Within RPBE ΔSCF on r²SCAN+rVV10 geometries, a surface W atom (bonded to H and 10 W, and to C of the adsorbate; level with the adsorbate-free surface's top heavy atom; one of 2 alike) beside intact adsorbed tricarbonyl(1,3-cyclohexadiene)ruthenium on bare W(110) (coverage 0.88 per nm²) (remark: its lab check passed, but had no case like this; partly dissociated, with a bond stretched by over 18%) is found to have a BE(W 4f7/2) relative to the Fermi edge with single-line experimental calibration of 31.17 eV and a W 4f7/2 BE shift from the substrate signal of -0.22 eV.